Calculated properties

| Formula | Space group | Case | Functional | Remark | Result |
|---|---|---|---|---|---|
| tungsten mononitride | Pm-3m, No. 221 | point defect Fe_W, rich limits set by the pure elements or spontaneous vacancies, ignoring other compounds | optB86b-vdW on r²SCAN geometries | not checked against measurements | dissolution energy of Fe from bulk Fe (W-rich) 1.70 eV; dissolution energy of Fe from bulk Fe (N-rich) 0.61 eV |
| isolated TiO2(110) slab of 4 cation planes built from the α-PbO2-like Pbcn phase | - | indexed on a 4.5 × 5.5 × 4.9 Å cell, with 3 H2O taken up on each face per 35 Å² cell | LDA on r²SCAN+rVV10 geometries | not checked against measurements; some molecules are loosely bound and turn easily; sensitive to the arrangement of H | magnitude of the vacuum potential step across the slab 0.41 eV |
| CoSi | P213 | added Si atom, having taken the site of one Co, which it pushed off | r2SCAN | - | defect relaxation volume (216-site supercell) 20.8 Å³; minimum interatomic distance between the defect atom and Co 2.04 Å; Bader charge on the Si point-defect atom 0.73 e |
| Si(100)-(2×1)-H phase with all dimers doubly occupied as H–Si–Si–H | - | band of the Si-H stretch of SiH bonded to three Si (the lower in wavenumber of 2 such; one mode per cell) at the reacting site after the step Si-H* + Mo(NtBu)2(NMe2)2 → Si-Mo(NtBu)2(NMe2)* + HNMe2, 1.2 nm² cell | r²SCAN+rVV10 | not checked against measurements; the product may have lower forms | infrared intensity I⊥ (per cell, field perpendicular to the surface plane) 15 km/mol |
| amorphous In-Ga-Zn oxide (In:Ga:Zn = 3:2:1) | - | In atom (bonded to 6 O; 2.74 Å from the defect) at an O vacancy holding two H (charge +2; as one H on metal and a hydroxyl; the missing O was bonded to 1 In, 1 Ga and 1 Zn; nearest metals Zn at 1.9 Å, Ga at 1.9 Å, In at 2.3 Å, Ga at 3.3 Å and In at 3.7 Å) | r2SCAN | such values missed their lab check, which had only other elements; a learned potential made the glass | indium-115 quadrupolar coupling C_Q -291 MHz; electric field gradient asymmetry parameter 0.60 |
| SnS-type Janus monolayer Ge2STe having Ge–S atoms on the top face and Ge–Te atoms on the bottom face | - | in a form with the polar displacement turned along the zigzag axis, on the polar form's lattice | r²SCAN+rVV10 | not checked against measurements; the gap closes away from the polar form, so it's sensitive to the k-mesh | total-energy difference E − E(polar) 400.15 meV per 4-atom cell |
| gaseous AlI | - | name: aluminium monoiodide | binary-encounter-Bethe (BEB) theory on Hartree-Fock orbitals with an ωB97M-V threshold | this method missed its lab check | peak electron-impact total ionization cross section (TICS) 9.44 Å² |
| near-interface Si dangling bond with three Si back-bonds at SiO2/Si(001) in model 3 | - | 0.8 Å into the Si from interface 2, total charge 0, reaction: Si• + HF → Si-F + H | HSE06 + transition-state theory with a kT/h prefactor | one path at one site in one model; the released atom ends up bonded, not free; the products have a lower arrangement; not checked against measurements | decadic logarithm of the ZPVE-corrected rate constant of the reverse reaction in s⁻¹ at 125 °C -3.4; decadic logarithm of the ZPVE-corrected rate constant of the reverse reaction in s⁻¹ at 400 °C 3.5 |
| (001) facet of monoclinic-phase HfO2, fluorinated to 7.6 bridging F per nm² | - | surface Hf atom (bonded to 4 O and 2 F, and to F of the adsorbate; 1.1 Å below the adsorbate-free surface's top heavy atom) beside intact adsorbed CHF3, coverage 0.95 per nm² | HSE06 ΔSCF on r²SCAN+rVV10 geometries | its lab check passed, but had no case like this; one of several forms of this termination; the surface is metastable, as it has a lower form; less sure for a transition metal in a compound | Hf 4f7/2 binding energy shift relative to the substrate peak 0.25 eV |
| 2H-phase WS2 (P63/mmc) with 4.17% Mn-for-W substitution (dopant concentration 7.7×10²⁰ cm⁻³) | - | bulk layered crystal, periodic array of neutral dopants, at the undoped r2SCAN+rVV10 lattice, site symmetry mm2, no spin-orbit coupling | TASK on r²SCAN+rVV10 geometries | not checked against measurements; another form is close in energy, and other methods may prefer it | host-core-aligned shift of the conduction band minimum (CBM) with doping 0.052 eV; spectral weight retained by the conduction band edge 88 %; manganese character of the conduction band edge 3.4 %; conduction-band-edge spin splitting ΔEc (minority − majority) -0.050 eV |
| aluminum arsenide | F-43m, No. 216 | in shear on (001) along [110], other stresses relaxed | r2SCAN | - | true stress in shear at 1.4% strain 0.83 GPa; true stress in shear at 3.5% strain 2.04 GPa; true stress in shear at 7% strain 4.03 GPa; true stress in shear at 10.5% strain 5.94 GPa; true stress in shear at 14% strain 7.74 GPa; true stress in shear at 17.5% strain 9.35 GPa |
| (101) surface of α-cristobalite SiO2 with 4.9 Q³ silanols per nm² | - | reaction O-AlEt2* + N2H4 → O-AlEt(NHNH2)* + C2H6 (co-reactant's ligand exchange; following O-H* + AlEt3 → O-AlEt2* + C2H6; the grafted Al is bonded to one O and one OH of the surface), 1.63 nm² cell | HSE06-D3(BJ)//r²SCAN+rVV10 with a ωB97M-V cluster correction | not checked against measurements | overall reaction energy ΔE (isolated reactants → isolated products) -0.57 eV; E(adsorbed products before desorption) − E(separated reactants) -0.85 eV; gaseous product desorption energy 0.28 eV |
| splitting of chemisorbed Al(CH3)2Cl2 into adsorbed Al(CH3)2Cl and a chlorine adatom on Al-terminated Ni2Al3(10-11) | - | - | rev-vdW-DF2 | this method puts whole depositions too far uphill | ΔE of reaction with adsorbates at infinite separation -0.33 eV |
| monoclinic zirconia | P2_1/c, No. 14 | Ga_Zr–Ti_Zr center, charge 0, spin 1/2, about C1 symmetry, nucleus: O with 3 Zr at 2.05 to 2.15 Å, 2.66 Å from the atom with the most spin | PBEsol on HSE06 geometries | a lower, rearranged state exists | ¹⁷O Fermi contact term -2.08 MHz; ¹⁷O anisotropic hfi parameter (A∥ − a)/2 -5.23 MHz; eQV_zz/h at the ¹⁷O nucleus -0.73 MHz; site spin magnetisation (Voronoi-cell integration) 0.031 electrons |
| a-InGaZnO (In:Ga:Zn = 1:4:1) | - | O atom (bonded to 2 In, 1 Ga and 1 Zn; 3.59 Å from the defect) at interstitial H (charge -1; as H on metal; nearest metals Ga at 1.6 Å, Zn at 2.4 Å, Ga at 2.8 Å, Zn at 2.9 Å and Ga at 3.0 Å) | r2SCAN | not checked against measurements; a learned potential made the glass; usually not the lowest form at this charge; without the cell's charged background, about 0.2 eV higher per unit of positive charge; with the core hole its sign may differ | ΔEB(O 1s, initial state) with respect to the pristine-film O average 0.18 eV; O 1s binding energy shift in the initial-state approximation, relative to the same atom without the defect -0.04 eV |
| adsorbate-free Au(111) surface | - | ordered monolayer of the phosphonic acid C7H9O3P (R-PO(OH)2 → RPO3H* + ½ H2, R = benzyl), 3.43 molecules per nm², 1 per cell | rev-vdW-DF2 | not checked against measurements; without the herringbone reconstruction | reaction energy per molecule relative to the uncoated surface and gas-phase molecules (negative = favorable) -0.82 eV; ΔE_rxn per unit area (vs uncoated surface + gas, negative if exothermic) -2.8 eV/nm²; work function of the bare surface 5.46 eV |